Calculated properties

[CCSD(T)//ωB97X-D3(BJ)] the gas-phase ion-pair formation e⁻ + Re(O)Me → ReMe⁺ + O⁻ + e⁻ (remark: not checked against measurements; some of this molecule's thresholds have a large triples correction; includes a large, rough spin-orbit shift): thermochemical reaction threshold ΔE(0 K) = 12.14 eV
[r²SCAN+rVV10//rev-vdW-DF2] pentatitanium trisilicide in P6₃/mcm, (101̄1) face, outer planes as cut: Ti2/Si/Ti/TiSi at depths of 0.0/0.6/0.7/1.0 Å (remark: not checked against measurements): work function φ = 3.64 eV; vs experiment: Ti5Si3 (P63/mcm): work function = 3.71 eV
[CCSD(T)//ωB97X-D3(BJ)] gas-phase dissociative ionization e⁻ + SeMe(vinyl) → SeMe⁺ + C2H3 + 2 e⁻ (remark: not checked against measurements): thermochemical reaction threshold ΔE(0 K) = 11.98 eV
[GGA-PBEsol] Al6Re in Cmcm (remark: not checked against measurements): Sharvin conductance per unit area through the (001) plane = 0.317 ×10¹⁵ S/m², Sharvin conductance per unit area through the (100) plane = 0.184 ×10¹⁵ S/m², Sharvin conductance per unit area through the (010) plane = 0.287 ×10¹⁵ S/m², Sharvin conductance per unit area through the (110) plane = 0.241 ×10¹⁵ S/m², Sharvin conductance per unit area through the (101) plane = 0.242 ×10¹⁵ S/m², Sharvin conductance per unit area through the (011) plane = 0.283 ×10¹⁵ S/m²